1. diamond cubic Si, point defect Mo_Si, charge -1, spin 1/2, about D2d symmetry, nucleus: Si with 3 Si at 2.35 to 2.36 Å and 1 Mo at 2.41 Å, 2.41 Å from the atom with the most spin, mean of 4 alike: HSE06 hybrid DFT (remark: the isotropic part lacks core polarization) isotropic ²⁹Si hyperfine coupling a 45.6 MHz, axial ²⁹Si hyperfine coupling b (A∥ = a + 2b) 1.45 MHz